[PBE+D3(BJ)] ordered InSe0.5S0.5 (P3m1), two-dimensional structure, 3L: cleavage energy = 0.30 J/m²
[MACE-MPA-0 (machine-learned potential)] S1 Se1 Si1 (P1): volume = 25.4 Å³ per atom